CsLiThS3 (space group Cmcm) was studied in r2SCAN, where its r2SCAN gap without the coupling equals 3.25 eV.
Within r2SCAN, potassium sulfhydrate (space group P2_1/m) is found to have a r2SCAN gap without the coupling of 3.88 eV.